Computed values

formula; symmetry; case; functional; remark; result
Ir2Ba5; No. 15; -; r2SCAN meta-GGA; -; "EFG tensor eigenvalue Vzz for Ir -10.0 ×10²¹ V/m²; electric field gradient asymmetry η at the iridium nucleus 0.46; magnitude of CQ(Ir) 198 MHz; maximum iridium nuclear quadrupole resonance (NQR) frequency 103 MHz"
AuSc3CN; No. 164; -; r2SCAN meta-GGA; -; "energy above the hull (EAH) 96 meV/atom; E_coh per atom 5.77 eV atom⁻¹; N(EF) 0.31 per eV per atom; bare electronic specific heat coefficient γ 4.44 mJ/(mol K²); ρ 6.65 g/cm³; SOC-corrected formation energy -1.123 eV atom⁻¹"
RuMn3Nb2; No. 5; -; r2SCAN meta-GGA; -; calculated band gap Eg 0.0 eV
MgMn4P2; Cmmm; -; r2SCAN meta-GGA; -; ΘCW -1600 K
In6AuSr; No. 123; -; r2SCAN meta-GGA; -; "EFG tensor eigenvalue Vzz for Au 4.13 ×10²¹ V/m²; electric field gradient asymmetry η at the gold nucleus 0.00"
Pt3Mg2La3; No. 193; -; r2SCAN meta-GGA; -; "EFG tensor eigenvalue Vzz for Pt 29.2 ×10²¹ V/m²; electric field gradient asymmetry η at the platinum nucleus 0.10"
IrFeYGe2; No. 119; 193Ir Mössbauer parameters; r2SCAN meta-GGA; -; "iridium quadrupole splitting Δ 0.36 mm/s; EFG tensor eigenvalue Vzz for Ir 2.34 ×10²¹ V/m²; electric field gradient asymmetry η at the iridium nucleus 0.14"
Be2RbP3O10; No. 15; Ba at the Rb position, at the chemical potential limit most favorable to the defect; r2SCAN with HSE06 band edges; -; E_form (EF at midgap) 0.38 eV
AuAgHf; No. 107; 197Au Mössbauer parameters; r2SCAN meta-GGA; -; "gold quadrupole splitting Δ -0.65 mm/s; EFG tensor eigenvalue Vzz for Au -6.12 ×10²¹ V/m²; electric field gradient asymmetry η at the gold nucleus 0.00"
Y2AuGa; P21/m; -; r2SCAN meta-GGA; -; "EFG tensor eigenvalue Vzz for Au 32.2 ×10²¹ V/m²; electric field gradient asymmetry η at the gold nucleus 0.16; magnitude of CQ(Au) 426 MHz; maximum gold nuclear quadrupole resonance (NQR) frequency 214 MHz"
Ge2SeS; No. 26; vanadium at the Ge position, 2b site (0.5, 0.36, 0.25); HSE06 hybrid DFT; -; "(2−/0) charge transition level above the VBM 1.41 eV; (2−/0) charge transition level below the CBM 0.14 eV"
YMn3B2; P6/mmm; -; r2SCAN with spin–orbit coupling; -; "Y orbital magnetic moment (spin quantization axis along c) 0.003 Bohr magnetons; Mn orbital magnetic moment (spin quantization axis along c) 0.011 Bohr magnetons; orbital moment μL of Y for spins parallel to the a axis -0.002 Bohr magnetons; orbital moment μL of Mn for spins parallel to the a axis 0.008 Bohr magnetons"
Se2F; No. 1; -; r2SCAN+rVV10 shifted to the HSE06 gap; -; absorption coefficient at 589 nm from direct transitions 7.9 per μm
La2Au3Al6; P-62m; -; r2SCAN meta-GGA; -; "EFG tensor eigenvalue Vzz for Au -5.26 ×10²¹ V/m²; electric field gradient asymmetry η at the gold nucleus 0.03"
HgCs2OH; No. 11; -; r2SCAN+rVV10; -; "EFG tensor eigenvalue Vzz for Hg -19.1 ×10²¹ V/m²; electric field gradient asymmetry η at the mercury nucleus 0.34; magnitude of CQ(Hg) 179 MHz; maximum mercury nuclear quadrupole resonance (NQR) frequency 91.3 MHz"
Pu2CN4; No. 164; -; r2SCAN meta-GGA; -; "E_coh per atom 5.84 eV atom⁻¹; ρ 9.03 g/cm³"
interface of Ga0.5Al0.5N with In0.3125Al0.5Ga0.1875N on GaN(0001); -; -; HSE06 with spin–orbit coupling; the electron barrier from the first layer into the second missed its lab check; calculated band gap of In0.3125Al0.5Ga0.1875N 2.870 eV
VMnMg6O8; No. 123; -; r2SCAN with spin–orbit coupling; -; "magnetocrystalline anisotropy coefficient 0.058 MJ/m³; magnetic anisotropy energy (MAE) 0.028 meV per magnetic atom"
Sr5As4; Cmce; -; r2SCAN with spin–orbit coupling; The undoped crystal's own electrons and holes change the coefficient by 10 μV/K or more up to 10¹⁸ per cm³ at 600 K and up to 10¹⁹ at 900 K, and the second set's often at heavier doping and lower temperature too. Those values hang on the gap, and on giving electrons and holes the same relaxation time. r2SCAN usually makes a gap too narrow. HSE06 gives these bands a gap of 1.03 eV; ni at 300 K 1.7e+14 cm^-3
non-crystalline Ti33.33O66.67; -; Ni at the Ti position, site average, EF − EV = 0, elemental references: fcc Ni, omega-phase Ti; r2SCAN meta-GGA; "the same calculation in HSE06 failed its lab check; a learned potential made the glass"; "formation energy for q = -1 9.18 eV; formation energy for q = -2 10.48 eV; formation energy for q = -3 13.52 eV"
Ag6W3O20Te4; No. 15; Te-on-W antisite, 8f site at (0.16, 0.31, 0.34), in equilibrium with the host's decomposition products; r2SCAN with HSE06 band edges; -; E_form (EF at midgap) 0.47 eV
Al2PtRhCo2Mn2; No. 115; -; r2SCAN with spin–orbit coupling; -; "magnetocrystalline anisotropy coefficient -0.19 MJ/m³; magnetic anisotropy energy (MAE) -0.031 meV per magnetic atom"
U3BiTl2O12; No. 166; -; r2SCAN shifted to the HSE06 gap; -; absorption coefficient at 589 nm from direct transitions 9.8 per μm
MnTiY2Si2; No. 115; -; r2SCAN with spin–orbit coupling; -; "Y orbital magnetic moment (spin quantization axis along c) -0.005 Bohr magnetons; Ti orbital magnetic moment (spin quantization axis along c) -0.020 Bohr magnetons; Mn orbital magnetic moment (spin quantization axis along c) 0.013 Bohr magnetons; orbital moment μL of Y for spins parallel to the a axis -0.010 Bohr magnetons; orbital moment μL of Ti for spins parallel to the a axis -0.020 Bohr magnetons; orbital moment μL of Mn for spins parallel to the a axis 0.007 Bohr magnetons"
Fe8Sr8O23; No. 139; -; r2SCAN meta-GGA; -; ΘCW 216 K
TiCr2KO8; No. 12; -; HSE06 hybrid DFT; -; "largest sphere-integrated Cr moment magnitude 0.70 Bohr magnetons; largest sphere-integrated Ti moment magnitude 0.11 Bohr magnetons"
Al4IrNiY2; No. 38; 193Ir Mössbauer parameters; r2SCAN meta-GGA; -; "iridium quadrupole splitting Δ -0.32 mm/s; EFG tensor eigenvalue Vzz for Ir -1.88 ×10²¹ V/m²; electric field gradient asymmetry η at the iridium nucleus 0.79"
Ir2ScO6; No. 162; -; r2SCAN meta-GGA; -; "EFG tensor eigenvalue Vzz for Ir 7.59 ×10²¹ V/m²; electric field gradient asymmetry η at the iridium nucleus 0.00"
Bi4GeS7; Cm; electrons; HSE06 with spin–orbit coupling; -; maximum PF/τ at 900 K with a Seebeck coefficient of at least 100 μV/K in magnitude 11 ×10¹⁰ W/(m K² s)
CuPtPdTa; No. 119; -; r2SCAN meta-GGA; -; "EFG tensor eigenvalue Vzz for Ta -0.69 ×10²¹ V/m²; electric field gradient asymmetry η at the tantalum nucleus 0.00; magnitude of CQ(Ta) 53.0 MHz; maximum tantalum nuclear quadrupole resonance (NQR) frequency 11.4 MHz"
NiIr; P4/mmm; 193Ir Mössbauer spectrum; r2SCAN meta-GGA; -; "iridium quadrupole splitting Δ 1.09 mm/s; EFG tensor eigenvalue Vzz for Ir 7.06 ×10²¹ V/m²; electric field gradient asymmetry η at the iridium nucleus 0.00"
CrMn3Ni12; P4/mmm; -; r2SCAN with spin–orbit coupling; -; "magnetocrystalline anisotropy coefficient -0.0085 MJ/m³; magnetic anisotropy energy (MAE) -0.0006 meV per magnetic atom"